Formula	Symmetry	Theory	Result
KTaB2O6	#31	r2SCAN shifted to the HSE06 gap	index of refraction along a at a wavelength of 589 nm 1.73; RI at 589 nm (along b) 1.77; refractive index along the c axis at 589 nm 1.74
Ag3BiTe3	#148	r2SCAN + spin-orbit coupling	magnitude of the valence-band spin splitting 0.00 meV; coefficient α of the SOC-induced valence-band spin splitting 0.00 eV Å; spin splitting ΔCB 0.00 meV; spin-splitting strength α in the conduction band 0.00 eV Å
CaRh4B4	#86	r2SCAN meta-GGA	imaginary part of the dielectric constant due to interband transitions at 0.5 eV 15; imaginary part of the dielectric constant due to interband transitions at 0.75 eV 12; imaginary part of the dielectric constant due to interband transitions at 1 eV 21; imaginary part of the dielectric constant due to interband transitions at 1.25 eV 21; imaginary part of the dielectric constant due to interband transitions at 1.5 eV 20; imaginary part of the dielectric constant due to interband transitions at 2 eV 20
Na2LiAg3Cl6	#12	r2SCAN meta-GGA	energy above the hull (EAH) 17 meV/atom; cohesive energy 3.03 eV atom⁻¹; density ρ 3.89 g/cc